Simulation summary

We ran an optimally tuned hybrid (PBE-based) on BaSr4O5 (I4/m) and found that its tuned short-range Hartree–Fock exchange fraction is 24.6 % and its position variance ⟨r²⟩ − ⟨r⟩² of the tuning Wannier function is 1.94 Å².

We ran an optimally tuned hybrid (PBE-based) on cubic K3TlI4 (Pm-3m) and found that its tuned short-range Hartree–Fock exchange fraction is 49.9 % and its position variance ⟨r²⟩ − ⟨r⟩² of the tuning Wannier function is 4.66 Å².

When tetragonal Cs2PdBr4 (P4/mmm) is calculated with an optimally tuned hybrid (PBE-based), the tuned short-range Hartree–Fock exchange fraction is 42.3 % and the position variance ⟨r²⟩ − ⟨r⟩² of the tuning Wannier function is 2.19 Å².

When orthorhombic Sn2TeO7 (C222_1) is calculated with an optimally tuned hybrid (PBE-based), the tuned short-range Hartree–Fock exchange fraction is 26.3 % and the position variance ⟨r²⟩ − ⟨r⟩² of the tuning Wannier function is 0.91 Å².

When orthorhombic LaBS3 (Pna2_1) is calculated with an optimally tuned hybrid (PBE-based), the tuned short-range Hartree–Fock exchange fraction is 30.4 % and the position variance ⟨r²⟩ − ⟨r⟩² of the tuning Wannier function is 2.47 Å².

We ran an optimally tuned hybrid (PBE-based) on NaInSi2O6 (C2/c) and found that its tuned short-range Hartree–Fock exchange fraction is 33.9 % and its position variance ⟨r²⟩ − ⟨r⟩² of the tuning Wannier function is 0.92 Å².

We ran an optimally tuned hybrid (PBE-based) on monoclinic Tl2MoO4 (C2) and found that its tuned short-range Hartree–Fock exchange fraction is 54.4 % and its position variance ⟨r²⟩ − ⟨r⟩² of the tuning Wannier function is 2.18 Å².

When anti-CdCl2-type Cs2O is calculated with an optimally tuned hybrid (PBE-based), the tuned short-range Hartree–Fock exchange fraction is 14.7 % and the position variance ⟨r²⟩ − ⟨r⟩² of the tuning Wannier function is 2.45 Å².

We ran an optimally tuned hybrid (PBE-based) on orthorhombic LaTeCl (Pmmn) and found that its tuned short-range Hartree–Fock exchange fraction is 33.2 % and its position variance ⟨r²⟩ − ⟨r⟩² of the tuning Wannier function is 3.44 Å².

When orthorhombic perovskite SrSnO3 (Pnma) is calculated with an optimally tuned hybrid (PBE-based), the tuned short-range Hartree–Fock exchange fraction is 25.1 % and the position variance ⟨r²⟩ − ⟨r⟩² of the tuning Wannier function is 1.14 Å².

When tetragonal Mg14ZnO15 (I4/m) is calculated with an optimally tuned hybrid (PBE-based), the tuned short-range Hartree–Fock exchange fraction is 34.7 % and the position variance ⟨r²⟩ − ⟨r⟩² of the tuning Wannier function is 0.89 Å².

We ran an optimally tuned hybrid (PBE-based) on orthorhombic BaSc2Se4 (Pnma) and found that its tuned short-range Hartree–Fock exchange fraction is 36.8 % and its position variance ⟨r²⟩ − ⟨r⟩² of the tuning Wannier function is 2.75 Å².

When trigonal CdSb2O6 (P-31m) is calculated with an optimally tuned hybrid (PBE-based), the tuned short-range Hartree–Fock exchange fraction is 25.3 % and the position variance ⟨r²⟩ − ⟨r⟩² of the tuning Wannier function is 0.86 Å².

When trigonal PbCdTeO6 (P312) is calculated with an optimally tuned hybrid (PBE-based), the tuned short-range Hartree–Fock exchange fraction is 22.2 % and the position variance ⟨r²⟩ − ⟨r⟩² of the tuning Wannier function is 0.89 Å².

We ran an optimally tuned hybrid (PBE-based) on sulvanite-type Cu3NbSe4 and found that its tuned short-range Hartree–Fock exchange fraction is 25.7 % and its position variance ⟨r²⟩ − ⟨r⟩² of the tuning Wannier function is 2.59 Å².

When tetragonal CaYAlO4 (I4mm) is calculated with an optimally tuned hybrid (PBE-based), the tuned short-range Hartree–Fock exchange fraction is 28.5 % and the position variance ⟨r²⟩ − ⟨r⟩² of the tuning Wannier function is 1.12 Å².

We ran an optimally tuned hybrid (PBE-based) on 6R-PbI2 and found that its tuned short-range Hartree–Fock exchange fraction is 35.7 % and its position variance ⟨r²⟩ − ⟨r⟩² of the tuning Wannier function is 3.48 Å².

When rhombohedral SnGeO3 (R-3) is calculated with an optimally tuned hybrid (PBE-based), the tuned short-range Hartree–Fock exchange fraction is 39.5 % and the position variance ⟨r²⟩ − ⟨r⟩² of the tuning Wannier function is 2.10 Å².

When rhombohedral RbLuS2 (R-3m) is calculated with an optimally tuned hybrid (PBE-based), the tuned short-range Hartree–Fock exchange fraction is 31.8 % and the position variance ⟨r²⟩ − ⟨r⟩² of the tuning Wannier function is 2.30 Å².

We ran an optimally tuned hybrid (PBE-based) on Na2Tl2OBr2 (I4/mmm) and found that its tuned short-range Hartree–Fock exchange fraction is 20.6 % and its position variance ⟨r²⟩ − ⟨r⟩² of the tuning Wannier function is 1.19 Å².